Simulation summary

compound, space group, case, theory, remark, result
Hf₂TeSe₄S₂, C2, -, DFT (LDA), -, hole mass (harmonic mean over directions) 0.561 m_e
GaAl3As2BiSb, Cm, -, LAK, -, hole mass (harmonic mean over directions) 0.150 m_e
B₂NP, Pmn2₁, -, hybrid DFT (HSE06), -, hole mass (harmonic mean over directions) 0.346 m_e; shear modulus (Hill average) 219.7 GPa; Young's modulus (Hill average) 503.6 GPa; Poisson's ratio (Hill average) 0.146; Vickers hardness (empirical estimate) 33.17 GPa; longitudinal speed of sound in a polycrystal 12.80 km/s
AgGaP₂Se₄S₂, C2, -, HSE06+D3(BJ), doubtful, hole mass (harmonic mean over directions) 0.585 m_e
LiMgZrAu, F-43m, -, WC, doubtful: the gap is so narrow that the bands may be inverted, hole mass (harmonic mean over directions) 0.214 m_e
Be₃MgS₃Se, P3m1, -, MGGAC, -, hole mass (harmonic mean over directions) 0.644 m_e
CsScCdI₆, P312, -, DFT (LDA), doubtful, hole mass (harmonic mean over directions) 1.087 m_e
Ca₂TlInBr₅Cl, P1, -, optB88-vdW, -, hole mass (harmonic mean over directions) 2.971 m_e
Li₄NCl, R-3m, (0001) plane strained biaxially by +1%, DFT (LDA), doubtful, hole mass (harmonic mean over directions) 0.959 m_e
Al₂CN₂O₂, P6₃/mmc, -, HLE16, -, hole mass (harmonic mean over directions) 1.704 m_e
FrGaS₂, C2/c, -, MS1, -, hole mass (harmonic mean over directions) 2.726 m_e
InSbO₃, R3m, -, DFT (r2SCAN), doubtful, hole mass (harmonic mean over directions) 1.939 m_e
half-Heusler TiRhSb, F-43m, -, vdW-DF, -, hole mass (harmonic mean over directions) 0.698 m_e; shear modulus (Hill average) 47.37 GPa; Young's modulus (Hill average) 126.4 GPa; elastic constant C11 184.6 GPa; elastic constant C12 97.73 GPa
ZnHfN₂, I4₁/amd, -, DFT (r2SCAN), -, hole mass (harmonic mean over directions) 0.572 m_e
YMoN₃, Ama2, -, WC, -, hole mass (harmonic mean over directions) 0.803 m_e
TiMnIrSn, F-43m, -, DFT (r2SCAN), -, hole mass (harmonic mean over directions) 0.360 m_e
BaAgI3, C2/m, -, DFT (r2SCAN), -, hole mass (harmonic mean over directions) 0.700 m_e
K₂Pd₃Te₄, Fmmm, -, r2SCAN+rVV10+SOC, doubtful: the gap is so narrow that the bands may be inverted, hole mass (harmonic mean over directions) 0.552 m_e
YLuGa₂Te₆, Cm, -, rVV10, doubtful: the gap is so narrow that the bands may be inverted, hole mass (harmonic mean over directions) 0.298 m_e
AlVO₄, P2/c, -, HLE17, doubtful, hole mass (harmonic mean over directions) 1.227 m_e
Rb₂CsNbO₄, I-42m, -, DFT-PBEsol, doubtful, hole mass (harmonic mean over directions) 2.887 m_e
HgPbSSe, P6₃mc, -, DFT-PBEsol, -, hole mass (harmonic mean over directions) 0.524 m_e
ZrHf2SSe5, P3m1, -, rVV10, -, hole mass (harmonic mean over directions) 0.264 m_e; shear modulus (Hill average) 23.22 GPa; Young's modulus (Hill average) 57.43 GPa; elastic constant C11 114.2 GPa; elastic constant C12 24.59 GPa
K₂MgI₄, I4/mmm, -, TASK, -, hole mass (harmonic mean over directions) 1.459 m_e